Computed values

a-In–Ga–Zn–O with cation ratio In:Ga:Zn = 3:1:1, O atom (bonded to 1 In, 1 Ga and 1 Zn; 3.31 Å from the defect) at an O vacancy (charge +2; the missing O was bonded to 2 In and 2 Zn; nearest metals In at 2.2 Å, In at 2.3 Å, Zn at 2.4 Å, Zn at 2.8 Å and Zn at 3.0 Å) / r²SCAN (remark: such values missed their lab check; a learned potential made the glass) / NQCC C_Q for ¹⁷O 3.50 MHz / asymmetry ηQ of the quadrupole coupling tensor 0.77
baddeleyite-type HfO2, boron at an interstitial site (B_i), spin magnetic moments of 0 and 1 μB in charge states +3 and +2, respectively, metastable in charge state +3 / HSE (remark: one charge is never the lowest (negative U); from an extrapolated curve; such values missed their lab check) / relaxation energy in charge state +2, from the equilibrium geometry of charge state +3 1.59 eV / Huang–Rhys factor S for relaxation in charge state +2 from the geometry of charge state +3 34